Task: estimate the r²SCAN+rVV10 result for C₁₃H₁₈O₂S₅ (C2/c, #15).
Answer: electrons per atom (filled shells, C 2p) 2.8, band centre from the valence band top (filled shells, C 2p) -5.22 eV, electrons per atom (filled shells, H 1s) 0.6, band centre from the valence band top (filled shells, H 1s) -5.01 eV, electrons per atom (filled shells, O 2p) 4.5 and band centre from the valence band top (filled shells, O 2p) -4.76 eV

Task: estimate the DFT (r2SCAN) result for LiPuOSe (P4/nmm).
Answer: other spins edge below the valence band top 2.02 eV and other spins edge above the conduction band bottom 1.30 eV